Calculated properties

| formula | symmetry | case | method | remark | mean electron mass [m_e] |
|---|---|---|---|---|---|
| MnZnP<sub>2</sub>O<sub>7</sub> | C2 | - | r²SCAN | - | 0.44 |
| SrAl<sub>2</sub>S<sub>2</sub>Se<sub>2</sub> | Cccm | - | LDA | - | 0.56 |
| FrKAg2Te2 | P-3m1 | - | r2SCAN+SOC | - | 0.10 |
| Ra<sub>2</sub>YPO<sub>6</sub> | Fm-3m | - | BEEF-vdW | - | 0.38 |
| CsO | Immm | - | GGA-PBEsol | - | 0.55 |
| AuIn4AlSe8 | P-42m | - | r²SCAN | - | 0.14 |
| Mg<sub>2</sub>PdO<sub>4</sub> | Cmmm | - | LDA | doubtful | 0.91 |
| HgZn4S5 | I-4 | - | r2SCAN+SOC | - | 0.18 |
| HgZnS<sub>2</sub> | Cm | - | GGA-PBEsol | - | 0.07 |
| LiHg<sub>2</sub>GaTe<sub>4</sub> | I-42m | - | GGA-PBEsol | - | 0.06 |
| CdIn2GeO6 | R-3 | - | GGA-PBEsol | - | 0.17 |
| K<sub>2</sub>PbGeBr<sub>6</sub> | R3 | - | PBEsol+D3 | - | 0.81 |
| CsK<sub>3</sub>S<sub>2</sub> | P-4m2 | - | r²SCAN | - | 0.37 |
| YBiS<sub>3</sub> | P2<sub>1</sub>/m | - | r²SCAN | - | 0.65 |
| LaInCu<sub>2</sub>O<sub>4</sub> | P-3m1 | - | AM05 | doubtful: the gap is so narrow that the bands may be inverted | 0.39 |
| YLuO<sub>3</sub> | R32 | - | r2SCAN+D3(BJ)-ATM | - | 0.47 |
| Ta<sub>2</sub>Nb<sub>2</sub>Co<sub>4</sub>Si<sub>3</sub>Ge | I-42m | - | HLE17 | - | 0.21 |
| GaAlN<sub>2</sub> | P3m1 | at a pressure of 6 GPa | GLLB-SC | - | 0.26 |
| KGaPH | P3m1 | - | TASK | - | 0.20 |
| Mg<sub>3</sub>TeS<sub>2</sub> | Cmc2<sub>1</sub> | - | LDA | - | 0.21 |
| CuGa<sub>3</sub>P<sub>2</sub>Te<sub>2</sub> | P-4m2 | - | TASK | doubtful | 0.26 |
| LiTiPtAl | F-43m | - | r²SCAN | - | 0.72 |
| BaCdPt<sub>2</sub>O<sub>6</sub> | Amm2 | - | TASK | - | 1.17 |
| HfSiGe2O8 | C2/m | - | r²SCAN | - | 0.37 |